DFT results

According to hybrid DFT (HSE06), the (210) surface plane of antiperovskite Ca3SnO (Pm-3m) (terminated by half a layer of CaSn, with Ca2O beneath, from the bulk band edges) has an electron affinity of 2.67 eV. At the r2SCAN+U level, the (10-11) surface plane of Sr3YFeO6 (R-3c) (terminated by half a layer of Fe, with O beneath) shows a surface energy of 1.53 J/m². At the hybrid DFT (HSE06) level, the (100) surface of YCrWO6 (Pna21) (ending in half a plane of O over half a plane of O, WO, Cr, O, Y, 2 O, 2 O, Y, O, Cr, WO, 2 O, 2 O and WO, from the bulk band edges) shows an ionization potential of 8.42 eV. According to DFT (r2SCAN), the (001) surface plane of Cu2HgO4 (I4_1/amd) (terminated by half a layer of Hg, with 2 O beneath, from the bulk band edges) has an ionization potential of 5.85 eV. According to DFT (r2SCAN), a Si–Ga defect pair (SiHf–GaHf) in HZO (HfZrO4) (Pc) (alloy in an ordered configuration) (remark: the host may rearrange around Ga_Hf–Si_Hf(+1); the host may rearrange around Ga_Hf–Si_Hf(+2)) has a transition level above valence band (+2/+1) of 0.00 eV. According to DFT (r2SCAN), the (100) surface plane of LaPS (Pnma) (P-terminated, with LaS beneath) has a work function of 3.38 eV. According to DFT (r2SCAN), the (0001) surface plane of delafossite LuAgO2 (R-3m) (terminated by half a layer of Ag, with O beneath) has a calculated gap at face of 1.31 eV. According to r2SCAN+U, the (10-12) surface plane of FePtSbO6 (P-31c) (terminated by 2 O, with 2 O and PtSb beneath) has an outer atoms move out from slab middle (O) of 0.02 Å. At the DFT (r2SCAN) level, the (001) surface plane of Pt2PdSn (P4/mmm) (terminated by half a layer of PdSn, with 2 Pt beneath) shows an outer atoms move out from slab middle (Pd) of -0.25 Å and an outer atoms move out from slab middle (Sn) of -0.25 Å. At the DFT (r2SCAN) level, the (001) surface of TaW3 (Immm) (ending in TaW over 2 W) shows a work function of 4.83 eV. At the DFT (r2SCAN) level, the (110) surface plane of V5Ge (Cmmm) (V-terminated, with V, V, V and V beneath) shows a work function of 3.92 eV. At the r2SCAN+rVV10 level, the (001) surface plane of Ag2InAlTe4 (I-4) (terminated by half a layer of AgIn, with 2 Te beneath) shows a mean surface energy of 0.60 J/m², an empty surface states below conduction bottom of 0.46 eV and a mean tensile surface stress averaged over directions of 0.6 N/m. According to DFT (r2SCAN), La3Mg2Au3Tl (Amm2) has a calculated band gap with spin-orbit coupling of 0.00 eV. According to DFT (r2SCAN), the (001) surface plane of La2RuRh3As4 (P-4m2) (La-terminated, with Rh beneath) has a work function of 2.42 eV. At the DFT (r2SCAN) level, the (110) surface plane of W3Fe3N (Fd-3m) (terminated by half a layer of Fe, with 2 W beneath and, on the other side, terminated by half a layer of Fe, with W2Fe3N beneath) shows a mean surface energy of 2.80 J/m² and a mean tensile surface stress averaged over directions of 2.5 N/m. At the DFT (r2SCAN) level, a small electron polaron in SrZnAsF (P4/nmm) (remark: no self-trapped carrier was found) shows a trapping energy of 0.00 eV. According to DFT (r2SCAN), Cu2ZnO4 (Fd-3m) has an energy above hull of 0.0 meV/atom, a cohesive energy of 3.88 eV/atom and a density of 6.03 g/cm³. According to hybrid DFT (HSE06), the H interstitial (H_i) in Rb2CuTaSe4 (Fddd) has a transition level above valence band (+1/-1) of 1.50 eV and a transition level below conduction band (+1/-1) of 1.41 eV. According to r2SCAN+rVV10, a statistically disordered mixed crystal of CdSnAsP (I-42d) has a mean nearest neighbour distances (Cd–As) of 2.64 Å, a mean nearest neighbour distances (Cd–P) of 2.57 Å, a mean nearest neighbour distances (Sn–As) of 2.60 Å and a mean nearest neighbour distances (Sn–P) of 2.53 Å. At the DFT (r2SCAN) level, the (10-10) surface plane of Ho2In (P6_3/mmc) (terminated by half a layer of Ho, with HoIn beneath) shows an outer atoms move out from slab middle (Ho) of -0.40 Å. According to DFT (r2SCAN), the (10-1) surface plane of Zr4CO (P2/m) (Zr-terminated, with C beneath) has a work function of 3.24 eV. At the DFT (r2SCAN) level, a dilute Cu solute in NbGe2 (P6222) (remark: it replaces Ge; with a chemical potential of -0.07 eV for the replaced atom) shows a heat of solution from its element of 0.40 eV. At the hybrid DFT (HSE06) level, a vacancy–Na defect pair (VF–NaCa) in cubic calcium fluoride (remark: shallow levels aren't counted) shows a highest stable charge of 1 e and a lowest stable charge of -2 e. At the r2SCAN with HSE06 band edges level, the P self-interstitial (P_i) in SrAgP (P6_3/mmc) (remark: further charges may be stable) shows a transition level above valence band (0/-1) of 0.01 eV and a transition level below conduction band (0/-1) of 0.88 eV.